compound; method; interface separation energy [J/m^2]; shortest film–substrate distance [angstrom]; potential step due to the interface dipole [eV]
orthorhombic Al2TiO5 (010)/cubic GaSb (110) junction; r2SCAN+rVV10; 0.44; 1.95; 0.40